DFT results

crystal	symmetry	method	result
ScInN2 (scandium indium nitride)	P4/mmm	PBEsol	volume per atom 11.9 Å³ per atom
Cs2NiF6	Fm-3m	PBE0	theoretical direct band gap 5.269 eV